Simulation summary

With r2SCAN+DMFT at 600 K with J = 1.2 eV, paramagnetic, we obtain for Ba<sub>3</sub>Ir<sub>2</sub>O<sub>9</sub> [R-3c] (j: 1.2, double counting: following, kelvin: 600) a largest dynamically screened local magnetic moment along a single axis in the paramagnetic phase (DMFT) of 2.16 Bohr magnetons and a largest DMFT instantaneous local moment m<sub>inst</sub> along the spin quantisation axis of 2.54 Bohr magnetons. With r2SCAN+DMFT at 600 K, paramagnetic, we obtain for O'3-NaNiO2 [C2/m] (double counting: following, kelvin: 600) a largest dynamically screened local magnetic moment along a single axis in the paramagnetic phase (DMFT) of 0.98 Bohr magnetons and a largest DMFT instantaneous local moment m<sub>inst</sub> along the spin quantisation axis of 1.31 Bohr magnetons. With r2SCAN+DMFT at 600 K, paramagnetic, we obtain for V<sub>4</sub>O<sub>7</sub> [P-1] (double counting: following, kelvin: 600) a largest dynamically screened local magnetic moment along a single axis in the paramagnetic phase (DMFT) of 1.93 Bohr magnetons.